Simulation summary

Q: What does DFT (r2SCAN) give for Al substituting for Sc at the Al$_{3}$Sc(111)/N-terminated WC-type TaN(0001) coincidence interface (substituting on the most open Sc site, one antisite atom per 0.87 nm², matched at 1:4 surface cells, rotated by 0°, TaN strained by -1.6% and -1.6%) (remark: not checked against measurements; an idealized interface, with no sites tried inside the TaN)?
A: The E$_{seg}$ relative to a substitutional site in bulk Al$_{3}$Sc (negative if bound) is -0.34 eV.

Task: estimate the RPBE result for the Σ5 (210)[001] symmetric tilt CSL boundary in L1₂ Al$_{3}$Sc with Al substituted by S (one segregated atom for every 1.12 nm² of boundary) (remark: not checked against measurements).
Answer: segregation energy at the most stable site, relative to a substitutional site in bulk Al$_{3}$Sc (negative = favorable segregation) -1.21 eV

Task: estimate the RPBE result for Cu substituting for Al at the coincidence interface of Al3Sc(111) with O-terminated α-quartz SiO2(0001) (one solute atom per 0.87 nm², matched at 3:4 surface cells, rotated by 30°, SiO2 strained by 1.7% and 1.7%) (remark: not checked against measurements; an idealized interface, with no sites tried inside the SiO2; the partner has distorted; a lower structure may exist; the solute relaxes over 1 Å off that site).
Answer: segregation energy at the most stable site, relative to a substitutional site in bulk Al$_{3}$Sc (negative = favorable segregation) -0.74 eV